DFT results

Ga2Al2BP5 (R3m, #160) by PBEsol => compression modulus 93 GPa
V3Mo5 (P4/mmm, #123), (001) plane strained biaxially by -0.5% by r2SCAN => lattice parameter a 3.068 Å, lattice parameter c 12.36 Å, ρ_calc 9.026 g/cc, average nearest-neighbor distance ⟨d_NN⟩ 2.658 Å, shortest center-to-vertex distance in the V coordination polyhedron 2.649 Å, longest V–neighbour distance in the first coordination sphere 2.666 Å